{"formula": "gas-phase ligand exchange Ta(N(CH3)2)5 + AlH(CH3)2 → TaH(N(CH3)2)4 + Al(N(CH3)2)(CH3)2", "xc": "transition-state theory with Eckart tunneling on PBE0-D3(BJ)//ωB97X-D3(BJ)", "remark": "not checked against measurements; in ωB97M-V at 300 °C it's limited by collisions, so only an upper bound; overstated, as the saddle lies below the reactants", "decadic logarithm of the reaction rate constant in cm³ per molecule per second at 100 °C in the high-pressure limit": -9.5, "decadic logarithm of the reaction rate constant in cm³ per molecule per second at 200 °C in the high-pressure limit": -9.5, "decadic logarithm of the reaction rate constant in cm³ per molecule per second at 300 °C in the high-pressure limit": -9.4, "decadic logarithm of the reaction rate constant in cm³ per molecule per second at 400 °C in the high-pressure limit": -9.4}
{"formula": "the gas-phase oxidative addition Rh(Me-amd)(CO)2 + N2H4 → Rh(Me-amd)(NH2)2(CO)2", "case": "Me-amd: N,N'-dimethylacetamidinate", "xc": "transition-state theory with Eckart tunneling on PW6B95-D3(BJ)//ωB97X-D3(BJ)", "remark": "the same calculation in ωB97M-V missed its lab check on rates; spin-contaminated; may be far slower at low pressure", "decadic logarithm of the reaction rate constant in cm³ per molecule per second at 100 °C in the high-pressure limit": -43.9, "decadic logarithm of the reaction rate constant in cm³ per molecule per second at 200 °C in the high-pressure limit": -37.8, "decadic logarithm of the reaction rate constant in cm³ per molecule per second at 300 °C in the high-pressure limit": -33.8, "decadic logarithm of the reaction rate constant in cm³ per molecule per second at 400 °C in the high-pressure limit": -30.9}
{"formula": "gas-phase protolysis Rh(C2H4)2(acac) + HBr → Rh(C2H4)2Br + Hacac", "case": "Hacac: acetylacetone (enol), acac: acetylacetonate", "xc": "transition-state theory with Eckart tunneling on PBE0-D3(BJ)//ωB97X-D3(BJ)", "remark": "the same calculation in ωB97M-V missed its lab check on rates", "decadic logarithm of the reaction rate constant in cm³ per molecule per second at 100 °C in the high-pressure limit": -14.7, "decadic logarithm of the reaction rate constant in cm³ per molecule per second at 200 °C in the high-pressure limit": -14.4, "decadic logarithm of the reaction rate constant in cm³ per molecule per second at 300 °C in the high-pressure limit": -14.1, "decadic logarithm of the reaction rate constant in cm³ per molecule per second at 400 °C in the high-pressure limit": -14.0}
{"formula": "gas-phase reaction CrO2Cl2 + CH3OH → CrO2(CH3O)Cl + HCl", "xc": "transition-state theory with Eckart tunneling on PBE0-D3(BJ)//ωB97X-D3(BJ)", "remark": "the same calculation in ωB97M-V missed its lab check on rates", "decadic logarithm of the reaction rate constant in cm³ per molecule per second at 100 °C in the high-pressure limit": -21.8, "decadic logarithm of the reaction rate constant in cm³ per molecule per second at 200 °C in the high-pressure limit": -20.2, "decadic logarithm of the reaction rate constant in cm³ per molecule per second at 300 °C in the high-pressure limit": -19.2, "decadic logarithm of the reaction rate constant in cm³ per molecule per second at 400 °C in the high-pressure limit": -18.4}
{"formula": "gas-phase protolysis Rh(EtCp)(chd) + PH3 → Rh(PH2)(chd) + EtCpH", "case": "EtCpH: 1-ethylcyclopentadiene, chd: 1,3-cyclohexadiene", "xc": "transition-state theory with Eckart tunneling on r2SCAN-D4//ωB97X-D3(BJ)", "remark": "the same calculation in ωB97M-V missed its lab check on rates", "decadic logarithm of the reaction rate constant in cm³ per molecule per second at 100 °C in the high-pressure limit": -29.2, "decadic logarithm of the reaction rate constant in cm³ per molecule per second at 200 °C in the high-pressure limit": -24.4, "decadic logarithm of the reaction rate constant in cm³ per molecule per second at 300 °C in the high-pressure limit": -21.9, "decadic logarithm of the reaction rate constant in cm³ per molecule per second at 400 °C in the high-pressure limit": -20.6}
{"formula": "gas-phase ligand exchange via proton transfer WF6 + CH3C(O)OH → W(CH3C(O)O)F5 + HF", "xc": "transition-state theory with Eckart tunneling on ωB97M-V//ωB97X-D3(BJ) (ωB97X-V for some structures)", "remark": "this method missed its lab check on rates", "decadic logarithm of the reaction rate constant in cm³ per molecule per second at 100 °C in the high-pressure limit": -21.7, "decadic logarithm of the reaction rate constant in cm³ per molecule per second at 200 °C in the high-pressure limit": -20.1, "decadic logarithm of the reaction rate constant in cm³ per molecule per second at 300 °C in the high-pressure limit": -19.1, "decadic logarithm of the reaction rate constant in cm³ per molecule per second at 400 °C in the high-pressure limit": -18.4}
{"formula": "oxidative addition Pt(PF3)3(g) + HI(g) → PtHI(PF3)3(g)", "xc": "transition-state theory with Eckart tunneling on r2SCAN-D4//ωB97X-D3(BJ)", "remark": "the same calculation in ωB97M-V missed its lab check on rates; a lower saddle may exist; part of the path wasn't followed, so the barrier may be higher; overstated, as the saddle lies below the reactants; may be far slower at low pressure", "decadic logarithm of the reaction rate constant in cm³ per molecule per second at 100 °C in the high-pressure limit": -10.9, "decadic logarithm of the reaction rate constant in cm³ per molecule per second at 200 °C in the high-pressure limit": -11.3, "decadic logarithm of the reaction rate constant in cm³ per molecule per second at 300 °C in the high-pressure limit": -11.6, "decadic logarithm of the reaction rate constant in cm³ per molecule per second at 400 °C in the high-pressure limit": -11.8}
{"formula": "gas-phase reaction NbCl4I + HI → NbCl3I2 + HCl", "xc": "transition-state theory with Eckart tunneling on r2SCAN-D4//ωB97X-D3(BJ)", "remark": "the same calculation in ωB97M-V missed its lab check on rates", "decadic logarithm of the reaction rate constant in cm³ per molecule per second at 100 °C in the high-pressure limit": -16.5, "decadic logarithm of the reaction rate constant in cm³ per molecule per second at 200 °C in the high-pressure limit": -15.9, "decadic logarithm of the reaction rate constant in cm³ per molecule per second at 300 °C in the high-pressure limit": -15.5, "decadic logarithm of the reaction rate constant in cm³ per molecule per second at 400 °C in the high-pressure limit": -15.2}
{"formula": "gas-phase abstraction Sc(MeCp)3 + OH → Sc(cyclo[C(CH2)CHCHCHCH])(MeCp)2 + H2O", "xc": "transition-state theory with Eckart tunneling on PW6B95-D3(BJ)//ωB97X-D3(BJ)", "remark": "not checked against measurements; in ωB97M-V at 300 °C it's limited by collisions, so only an upper bound; overstated, as the saddle lies below the reactants", "decadic logarithm of the reaction rate constant in cm³ per molecule per second at 100 °C in the high-pressure limit": -9.3, "decadic logarithm of the reaction rate constant in cm³ per molecule per second at 200 °C in the high-pressure limit": -9.2, "decadic logarithm of the reaction rate constant in cm³ per molecule per second at 300 °C in the high-pressure limit": -9.2, "decadic logarithm of the reaction rate constant in cm³ per molecule per second at 400 °C in the high-pressure limit": -9.1}
{"formula": "gas-phase reaction RuHCl3 + H2 → RuH2Cl2 + HCl", "xc": "transition-state theory with Eckart tunneling on PBE0-D3(BJ)//ωB97X-D3(BJ)", "remark": "the same calculation in ωB97M-V missed its lab check on rates; a ground state's spin is unsure; needs a change of spin, so may be far slower; a path in another spin may be far faster", "base-10 logarithm of the bimolecular rate constant in cm³ molecule⁻¹ s⁻¹ for the singlet path at 100 °C in the high-pressure limit": -19.5, "base-10 logarithm of the bimolecular rate constant in cm³ molecule⁻¹ s⁻¹ for the singlet path at 200 °C in the high-pressure limit": -17.7, "base-10 logarithm of the bimolecular rate constant in cm³ molecule⁻¹ s⁻¹ for the singlet path at 300 °C in the high-pressure limit": -16.5, "base-10 logarithm of the bimolecular rate constant in cm³ molecule⁻¹ s⁻¹ for the singlet path at 400 °C in the high-pressure limit": -15.7}
{"formula": "gas-phase reaction W(OH)2Cl3 + H2O → W(OH)3Cl2 + HCl", "xc": "transition-state theory with Eckart tunneling on CCSD(T)//ωB97X-D3(BJ)", "remark": "the same calculation in ωB97M-V missed its lab check on rates; strong spin-orbit coupling is left out; its basis overbinds saddles with such heavy atoms, so the barrier is probably too low", "decadic logarithm of the reaction rate constant in cm³ per molecule per second at 100 °C in the high-pressure limit": -15.3, "decadic logarithm of the reaction rate constant in cm³ per molecule per second at 200 °C in the high-pressure limit": -15.0, "decadic logarithm of the reaction rate constant in cm³ per molecule per second at 300 °C in the high-pressure limit": -14.8, "decadic logarithm of the reaction rate constant in cm³ per molecule per second at 400 °C in the high-pressure limit": -14.6}
{"formula": "gas-phase abstraction Rh(EtCp)(chd) + Br → Rh(cyclo[CH2CHCHCHCHCH])(EtCp) + HBr", "case": "chd: 1,3-cyclohexadiene", "xc": "transition-state theory with Eckart tunneling on PW6B95-D3(BJ)//ωB97X-D3(BJ)", "remark": "not checked against measurements; overstated, as the saddle lies below the reactants", "decadic logarithm of the reaction rate constant in cm³ per molecule per second at 100 °C in the high-pressure limit": -9.6, "decadic logarithm of the reaction rate constant in cm³ per molecule per second at 200 °C in the high-pressure limit": -9.6, "decadic logarithm of the reaction rate constant in cm³ per molecule per second at 300 °C in the high-pressure limit": -9.8, "decadic logarithm of the reaction rate constant in cm³ per molecule per second at 400 °C in the high-pressure limit": -10.1}
{"formula": "gas-phase reaction RuF5 + CH3CH2OH → Ru(CH3CH2O)F4 + HF", "xc": "transition-state theory with Eckart tunneling on PBE0-D3(BJ)//ωB97X-D3(BJ)", "remark": "the same calculation in ωB97M-V missed its lab check on rates; in ωB97M-V at 300 °C it's limited by collisions, so only an upper bound; overstated, as the saddle lies below the reactants", "decadic logarithm of the reaction rate constant in cm³ per molecule per second at 100 °C in the high-pressure limit": -9.4, "decadic logarithm of the reaction rate constant in cm³ per molecule per second at 200 °C in the high-pressure limit": -9.4, "decadic logarithm of the reaction rate constant in cm³ per molecule per second at 300 °C in the high-pressure limit": -9.4, "decadic logarithm of the reaction rate constant in cm³ per molecule per second at 400 °C in the high-pressure limit": -9.3}
{"formula": "gas-phase reaction SiH3N(CH3)2 + CH3SH → SiH3SCH3 + HN(CH3)2", "xc": "transition-state theory with Eckart tunneling on r2SCAN-D4//ωB97X-D3(BJ)", "remark": "the same calculation in ωB97M-V missed its lab check on rates; part of the path wasn't followed, so the barrier may be higher", "decadic logarithm of the reaction rate constant in cm³ per molecule per second at 100 °C in the high-pressure limit": -21.9, "decadic logarithm of the reaction rate constant in cm³ per molecule per second at 200 °C in the high-pressure limit": -20.4, "decadic logarithm of the reaction rate constant in cm³ per molecule per second at 300 °C in the high-pressure limit": -19.4, "decadic logarithm of the reaction rate constant in cm³ per molecule per second at 400 °C in the high-pressure limit": -18.6}
{"formula": "gas-phase reaction SiHCl2I + HI → SiHClI2 + HCl", "xc": "transition-state theory with Eckart tunneling on r2SCAN-D4//ωB97X-D3(BJ)", "remark": "the same calculation in ωB97M-V missed its lab check on rates", "decadic logarithm of the reaction rate constant in cm³ per molecule per second at 100 °C in the high-pressure limit": -34.4, "decadic logarithm of the reaction rate constant in cm³ per molecule per second at 200 °C in the high-pressure limit": -30.0, "decadic logarithm of the reaction rate constant in cm³ per molecule per second at 300 °C in the high-pressure limit": -27.0, "decadic logarithm of the reaction rate constant in cm³ per molecule per second at 400 °C in the high-pressure limit": -25.0}
{"formula": "Pt(CH2)(CH3)(CO)2 + H2O abstraction channel of the gas-phase Pt(CH3)2(CO)2 + OH reaction", "xc": "transition-state theory with Eckart tunneling on PW6B95-D3(BJ)//ωB97X-D3(BJ)", "remark": "not checked against measurements; overstated, as the saddle lies below the reactants", "decadic logarithm of the reaction rate constant in cm³ per molecule per second at 100 °C in the high-pressure limit": -11.2, "decadic logarithm of the reaction rate constant in cm³ per molecule per second at 200 °C in the high-pressure limit": -11.5, "decadic logarithm of the reaction rate constant in cm³ per molecule per second at 300 °C in the high-pressure limit": -11.6, "decadic logarithm of the reaction rate constant in cm³ per molecule per second at 400 °C in the high-pressure limit": -11.7}